Simulation summary

| formula | symmetry | case | functional | remark | κ_L at 200 K [W m-1 K-1] | κ_L at 400 K [W m-1 K-1] | κ_L at 600 K [W m-1 K-1] |
|---|---|---|---|---|---|---|---|
| cubic indium sesquioxide | - | vacant O lattice site, neutral, defect concentration 1 × 10²⁰ cm⁻³ | PBEsol (partly with r²SCAN force constants) + T-matrix and Boltzmann transport | the same calculation in r2SCAN missed its lab check; a lower structure may have been missed; this charge state may not be the stable one | 13.0 | 7.00 | 5.04 |
| 4H-carborundum | - | point defect Mo_Si, 1×10²⁰ cm⁻³ defects of charge +2 on quasi-cubic Si sites of the 4H lattice, mean over crystal directions, ignoring scattering by free carriers | HSE06 (partly with r²SCAN force constants) + T-matrix and Boltzmann transport | the same calculation in r2SCAN missed its lab check on dopants that give free carriers; the defect's scattering is probably a little low; from a small supercell, whose images affect the defect strongly | 275 | 131 | 91.6 |
| zincblende indium monoarsenide | - | point defect Se_As, N_defect = 1e20 cm^-3, charge state +1, free-carrier scattering omitted | r²SCAN + T-matrix and Boltzmann transport | this method missed its lab check on dopants that give free carriers; the defect's scattering is probably a little low; the host's gap nearly or wholly closes in this functional | 32.6 | 15.1 | 9.28 |
| cubic gallium monoarsenide | - | point defect Li_Ga, N_defect = 1e20 cm^-3, charge state -2, free-carrier scattering omitted | HSE06 (partly with r²SCAN force constants) + T-matrix and Boltzmann transport | the same calculation in r2SCAN missed its lab check on dopants that give free carriers; the defect's scattering is probably a little low; the change in the bonds probably reaches beyond the atoms calculated; from a small supercell, whose images affect the defect strongly | 34.7 | 20.4 | 14.6 |
| β-Ga2O3 | C2/m | B on Ga's site, tetrahedral Ga site, neutral, B relaxed off the site, 1e20 defects/cm³, averaged over directions | HSE06 (partly with r²SCAN force constants) + T-matrix and Boltzmann transport | the same calculation in r2SCAN missed its lab check | 21.9 | 10.5 | 7.07 |
| rocksalt magnesium monoxide | - | point defect Rh_Mg, N_defect = 1e20 cm^-3, charge state +1, free-carrier scattering omitted | PBEsol (partly with r²SCAN force constants) + T-matrix and Boltzmann transport | the same calculation in r2SCAN missed its lab check on dopants that give free carriers; the defect's scattering is probably a little low | 60.0 | 31.9 | 21.0 |
| B4 zinc monoxide | - | vanadium substitutional on zinc, direction-averaged, q = +3, n_def = 1e20 cm⁻³, carrier-phonon scattering not included | PBEsol (partly with r²SCAN force constants) + T-matrix and Boltzmann transport | the same calculation in r2SCAN missed its lab check on dopants that give free carriers; the defect's scattering is probably a little low | 36.8 | 19.6 | 13.2 |
| 2H-aluminium nitride | - | point defect P_N, q = +1, spin 1/2, defects at 1×10²⁶ m⁻³, phonon-electron scattering omitted, mean over crystal directions | r²SCAN + T-matrix and Boltzmann transport | this method missed its lab check on dopants that give free carriers; the defect's scattering is probably a little low; leaves out scattering by the defect's spin or reorientation | 162 | 90.7 | 67.0 |
| zinc-blende AlAs | F-43m | B on As's site, charge -2, no free-carrier scattering, 1e20 defects/cm³ | PBEsol (partly with r²SCAN force constants) + T-matrix and Boltzmann transport | the same calculation in r2SCAN missed its lab check on dopants that give free carriers; the defect's scattering is probably a little low | 59.1 | 31.5 | 21.2 |
| IGZO (ZnInGaO4) | R3m | point defect Na_Ga, ordered cell, q = -2, no phonon-electron scattering, n_def = 1e20 cm⁻³, isotropic average | PBEsol (partly with r²SCAN force constants) + T-matrix and Boltzmann transport | the same calculation in r2SCAN missed its lab check on dopants that give free carriers; the defect's scattering is probably a little low; the real, disordered material conducts heat much less well | 31.9 | 14.3 | 9.24 |
| zincblende aluminum monophosphide | F-43m | point defect In_Al, neutral, defect concentration 1 × 10²⁰ cm⁻³ | r²SCAN + T-matrix and Boltzmann transport | this method missed its lab check | 64.7 | 37.5 | 26.5 |
| wurtzite gallium mononitride | - | point defect Cu_i, direction-averaged, q = +1, n_def = 1e20 cm⁻³, carrier-phonon scattering not included | PBEsol (partly with r²SCAN force constants) + T-matrix and Boltzmann transport | the same calculation in r2SCAN missed its lab check on dopants that give free carriers; the defect's scattering is probably a little low | 153 | 81.0 | 57.8 |
| diamond-cubic germanium | Fd-3m | point defect Se_Ge, neutral, defect concentration 1 × 10²⁰ cm⁻³ | HSE06 (partly with r²SCAN force constants) + T-matrix and Boltzmann transport | the same calculation in r2SCAN missed its lab check; rough, as its electronic state depends on the k-points; the force constants are rough | 51.5 | 30.2 | 21.6 |
| diamond cubic Si | Fd-3m | F on Si's site, charge +1, F relaxed off the site, no free-carrier scattering, 1e20 defects/cm³ | PBEsol (partly with r²SCAN force constants) + T-matrix and Boltzmann transport | the same calculation in r2SCAN missed its lab check on dopants that give free carriers; from a small supercell, whose images affect the defect strongly; rough, as an atom is too loosely held to be harmonic | 48.3 | 30.2 | 22.6 |
| carbon (C) | Fd-3m | point defect Si_C, neutral, defect concentration 1 × 10²⁰ cm⁻³ | PBEsol (partly with r²SCAN force constants) + T-matrix and Boltzmann transport | the same calculation in r2SCAN missed its lab check | 1980 | 681 | 513 |
| zinc-blende InP | F-43m | interstitial H, charge +1, no free-carrier scattering, 1e20 defects/cm³ | PBEsol (partly with r²SCAN force constants) + T-matrix and Boltzmann transport | the same calculation in r2SCAN missed its lab check on dopants that give free carriers; the defect's scattering is probably a little low; rough, as an atom is too loosely held to be harmonic | 22.9 | 13.6 | 9.49 |
| beta-trisilicon tetranitride | - | point defect Y_Si, direction-averaged, q = -1, n_def = 1e20 cm⁻³, carrier-phonon scattering not included | PBEsol (partly with r²SCAN force constants) + T-matrix and Boltzmann transport | the same calculation in r2SCAN missed its lab check on dopants that give free carriers; the defect's scattering is probably a little low; this method makes the pure crystal's conductivity far too high | 59.5 | 40.1 | 30.8 |
| monoclinic zirconium oxide | - | point defect H_i, direction-averaged, q = +1, n_def = 1e20 cm⁻³, carrier-phonon scattering not included | PBEsol (partly with r²SCAN force constants) + T-matrix and Boltzmann transport | the same calculation in r2SCAN missed its lab check on dopants that give free carriers; the defect's scattering is probably a little low; the host's anharmonic force constants fit less well than usual | 16.5 | 7.69 | 5.29 |
| α-aluminium oxide | - | point defect Mo_Al, direction-averaged, q = +3, n_def = 1e20 cm⁻³, carrier-phonon scattering not included | HSE06 (partly with r²SCAN force constants) + T-matrix and Boltzmann transport | the same calculation in r2SCAN missed its lab check on dopants that give free carriers; the defect's scattering is probably a little low; may not be converged in the phonon mesh | 39.1 | 19.1 | 13.4 |
| m-hafnium dioxide | - | vacant Hf lattice site, direction-averaged, q = -4, n_def = 1e20 cm⁻³, carrier-phonon scattering not included | PBEsol (partly with r²SCAN force constants) + T-matrix and Boltzmann transport | the same calculation in r2SCAN missed its lab check on dopants that give free carriers; the defect's scattering is probably a little low; the change in the bonds probably reaches beyond the atoms calculated; the host's anharmonic force constants fit less well than usual; a lower structure may have been missed; this charge state may not be the stable one | 10.9 | 6.66 | 4.98 |
| zincblende gallium monophosphide | F-43m | point defect H_i, N_defect = 1e20 cm^-3, charge state +1, free-carrier scattering omitted | HSE06 (partly with r²SCAN force constants) + T-matrix and Boltzmann transport | the same calculation in r2SCAN missed its lab check on dopants that give free carriers; the defect's scattering is probably a little low; rough, as an atom is too loosely held to be harmonic | 50.0 | 28.8 | 20.9 |
| zinc-blende GeSi | F-43m | Fe on Ge's site, ordered model, charge -1, 1 unpaired electron, no free-carrier scattering, 1e20 defects/cm³ | r²SCAN + T-matrix and Boltzmann transport | this method missed its lab check on dopants that give free carriers; leaves out scattering by the defect's spin or reorientation; rough, as its electronic state depends on the k-points; the real, disordered material conducts heat much less well | 35.3 | 25.9 | 21.0 |
| cubic boron monoarsenide | F-43m | point defect Hf_B, q = +1, Hf relaxed off-site, no electron–phonon scattering, defect density 1e20 cm⁻³ | HSE06 (partly with r²SCAN force constants) + T-matrix and Boltzmann transport | the same calculation in r2SCAN missed its lab check on dopants that give free carriers; from a small supercell, whose images affect the defect strongly | 111 | 74.2 | 61.6 |
| boron nitride (BN) | F-43m | point defect Al_i, N_defect = 1e20 cm^-3, charge state +3, free-carrier scattering omitted | HSE06 (partly with r²SCAN force constants) + T-matrix and Boltzmann transport | the same calculation in r2SCAN missed its lab check on dopants that give free carriers; the defect's scattering is probably a little low | 605 | 236 | 191 |